First-principles data

Compound	System	Theory	Remark	0 K thermochemical limit for the reaction [eV]
gas-phase dissociative ionization e⁻ + ScH(NEtMe)2 → ScH(NEtMe)⁺ + NEtMe + 2 e⁻	-	r2SCAN-D4//ωB97X-D3(BJ)	not checked against measurements	9.12
gas-phase dissociative electron attachment e⁻ + GaCl3(NHMe2) → GaCl2(NHMe2)⁻ + Cl	-	CCSD(T)//ωB97X-D3(BJ)	not checked against measurements	2.36
the gas-phase dissociative electron attachment e⁻ + SbMe2(OiPr) → SbMe(OiPr) + CH3⁻	-	PBE0-D3(BJ)//ωB97X-D3(BJ)	not checked against measurements	2.53
the gas-phase ion-pair formation e⁻ + RuH(hfac)(CO)2 → RuH(hfac)(CO)⁻ + CO⁺ + e⁻	hfac: hexafluoroacetylacetonato	ωB97M-V//ωB97X-D3(BJ)	not checked against measurements	14.01
the gas-phase dissociative ionization e⁻ + ReO2(NMe2) → ReO2 + NMe2⁺ (rearranged) + 2 e⁻	-	CCSD(T)//ωB97X-D3(BJ)	not checked against measurements; some of this molecule's thresholds have a large triples correction	10.27
gas-phase dissociative ionization e⁻ + MoMeCl5 → MoMeCl4 + Cl⁺ + 2 e⁻	-	CCSD(T)//ωB97X-D3(BJ)	not checked against measurements; some of this molecule's thresholds have a large triples correction	14.27
gas-phase dissociative ionization e⁻ + Si(OMe)3(acac) → Si(OMe)3 + acac⁺ (rearranged) + 2 e⁻	acac: acetylacetonato	r2SCAN-D4//ωB97X-D3(BJ)	not checked against measurements	12.62
the gas-phase dissociative ionization e⁻ + MoCl3(NCMe) → MoCl2(NCMe) + Cl⁺ + 2 e⁻	NCMe: acetonitrile	CCSD(T)//ωB97X-D3(BJ)	not checked against measurements	15.86
gas-phase dissociative electron attachment e⁻ + AsMe2(NHtBu) → AsMe2 + NHtBu⁻	-	B2GP-PLYP-D3(BJ)//ωB97X-D3(BJ)	not checked against measurements	1.99
gas-phase dissociative ionization e⁻ + As(NEt2)2(OH) → As(NEt2)(OH) + NEt2⁺ (rearranged) + 2 e⁻	-	B2GP-PLYP-D3(BJ)//ωB97X-D3(BJ)	not checked against measurements	7.59
gas-phase dissociative ionization e⁻ + As(NEtMe)2(OH) → As(NEtMe)(OH) + NEtMe⁺ (rearranged) + 2 e⁻	-	B2GP-PLYP-D3(BJ)//ωB97X-D3(BJ)	not checked against measurements	7.74
gas-phase dissociative ionization PdH(hfac) + e⁻ → PdH + hfac⁺ (rearranged) + 2 e⁻	hfac: hexafluoroacetylacetonato	B2GP-PLYP-D3(BJ)//ωB97X-D3(BJ)	not checked against measurements	13.03
gas-phase ion-pair formation e⁻ + GaMe2(SiMe3) → GaMe2⁺ + SiMe3⁻ + e⁻	-	CCSD(T)//ωB97X-D3(BJ)	not checked against measurements	8.04
the gas-phase ion-pair formation e⁻ + AlCl2(OPh) → AlCl(OPh)⁺ + Cl⁻ + e⁻	-	CCSD(T)//ωB97X-D3(BJ)	not checked against measurements	8.92
gas-phase ion-pair formation e⁻ + Co(acac)(CO) → Co(CO)⁺ + acac⁻ + e⁻	acac: acetylacetonato	PBE0-D3(BJ)//ωB97X-D3(BJ)	not checked against measurements	8.64
the gas-phase dissociative electron attachment e⁻ + ZrH(NHMe)3 → ZrH(NHMe)2 + NHMe⁻	-	CCSD(T)//ωB97X-D3(BJ)	not checked against measurements	3.77